Computed values

diamond-cubic Ge in Fd-3m, sulfur–vacancy pair, at the measured lattice, charge -1, spin 1/2, about Cs symmetry, nucleus: Ge with 3 Ge at 2.48 to 2.53 Å, with the most spin, mean of 2 alike | DD-PBE0 on HSE06 geometries (remark: probably depends on the cell's size; sensitive to the k-mesh; the isotropic part lacks core polarization) | ⁷³Ge isotropic HF parameter a -148 MHz | anisotropic ⁷³Ge hyperfine coupling constant b (A∥ = a + 2b) -5.19 MHz